First-principles data

Calculations on the reaction CH2C* → CH2* + C* on Si-terminated MnP-type RhSi(011) (axes b < a < c) with rev-vdW-DF2 (remark: this method missed its lab check) yield an ETS − EIS, with the adsorbed reactant as initial state of 2.07 eV.
Calculations on an O atom (bonded to 2 In, 1 Ga and 1 Zn at 1.86 to 2.40 Å) in amorphous InGaZnO4 (defect-free, quenched sample 5) with HSE06 on r2SCAN geometries (remark: such values missed their lab check; a learned potential made the glass; the sign means little, as η is near 1) yield a ¹⁷O C_Q of -1.92 MHz.
With optB88-vdW//r2SCAN+rVV10, we obtain for the reaction OH* + HCOOH → O2CH* + H2O on amorphous SiO2 with 4.1 OH per nm² (1.45 nm² cell) (remark: r2SCAN+rVV10 missed its lab check on barriers; a higher saddle may lie on the way; an unconfirmed saddle; one patch of a glass that a learned potential made; other bonds change too; the slab has a lower form) an activation energy Ea referenced to the adsorbed state of 0.98 eV and an energy of the transition state with respect to the separated reactants of 0.04 eV.
Calculations on the reaction Ti(NMe2)4 → Ti(NMe2)3* + NMe2* (Ti(NMe2)4 = tetrakis(dimethylamido)titanium) at a full inhibitor layer of bis(dimethylamino)dimethylsilane (bound by SiMe2(NMe2)2 → SiC6H17N2* + ½ H2; 1.9 per nm²), less one molecule per cell, on bare Ru(0001) (1.57 nm² cell, gas at 10 Pa) with transition-state theory on rev-vdW-DF2//r2SCAN+rVV10 (remark: not checked against measurements; from a constrained structure, not a true saddle; the inhibitors move aside, over an unknown barrier; the product can fall back, so it assumes a further step that takes 1 s; the top may be a constrained point on the way into the layer; with estimated vibrations) yield a log10(r_net / s⁻¹) per site at 150 °C, competing reactions neglected of -6.3, a log10(r_net / s⁻¹) per site at 250 °C, competing reactions neglected of -6.8 and a log10(r_net / s⁻¹) per site at 350 °C, competing reactions neglected of -8.7.
With LC-ωPBE-D3(BJ)/SMD//B3LYP-D4, we obtain for the aqueous cleavage of the Hf-N bond of Hf(OH)3-NH2 (a cluster model of the oxidised surface of a nitride of Hf) by HF2⁻ (3 further explicit waters, etchant at 1 mol/L, a path on which the metal first binds the new group) (remark: this method missed its lab check; includes the metal's uptake of water; the metal may hold too few waters) a ΔGRC relative to isolated reactants (T = 25 °C) of -120.2 kJ mol⁻¹, a Gibbs free energy of the first transition state (Hf-F bond formation) relative to the separated reactants at 25 °C of -83.8 kJ mol⁻¹, a free-energy difference at 25 °C (first intermediate, with the bond intact and a non-water entering group attached to the metal, minus separated reactants) of -159.0 kJ mol⁻¹, a Gibbs free energy of TS2 (Hf–F bond formation) relative to the separated reactants at 25 °C of -109.9 kJ mol⁻¹, a ΔG(IM2) relative to isolated reactants (bond unbroken, new metal-bound group other than H₂O, T = 25 °C) of -188.4 kJ mol⁻¹ and a relative Gibbs energy of TS3 (Hf-N scission, 25 °C, separated reactants = 0) of -132.5 kJ mol⁻¹.
Calculations on the reaction MoO(Cp)* → MoO* + (Cp)* on Mo(111) with r2SCAN+rVV10//rev-vdW-DF2 (remark: this method puts whole depositions too far uphill) yield a reaction energy for separately adsorbed reactants and products of 0.06 eV.
With ωB97M-V//ωB97X-D3(BJ), we obtain for gaseous AsCl2Br (name: bromodichloroarsine) an ionization energy without geometry relaxation of 10.48 eV.
Calculations on an inhibitor layer of butanethiol (bound by BuSH + NH2* → C4H9S* + NH3) on Si(100)-2×1 fully covered by H–Si–Si–NH2 dimers with the same orientation along the row (surface cell area 1.18 nm²) with rev-vdW-DF2//r2SCAN+rVV10 (remark: r2SCAN+rVV10 missed its lab check on layers' densities and losses; this layer may not form) yield a coverage at saturation, defined by site exhaustion or by further molecules gaining over 0.5 eV less than the first of 3.4 molecules per nm².